First-principles data

With r2SCAN, we obtain for ScPdIn in P-62m a London penetration depth without defects of 71 nm, a coherence length without defects in r2SCAN, with any correction for spin-orbit coupling of 803 nm, a product of λ and the phonons' mean square energy in r2SCAN, with any correction for spin-orbit coupling of 113 meV² and a logarithmic mean energy of the phonons that couple in r2SCAN, with any correction for spin-orbit coupling of 11.9 meV.

With r2SCAN, we obtain for Sc2ZrN2 in Immm a London penetration depth without defects of 57 nm, a coherence length without defects in r2SCAN, with any correction for spin-orbit coupling of 712 nm, a product of λ and the phonons' mean square energy in r2SCAN, with any correction for spin-orbit coupling of 643 meV² and a logarithmic mean energy of the phonons that couple in r2SCAN, with any correction for spin-orbit coupling of 32.1 meV.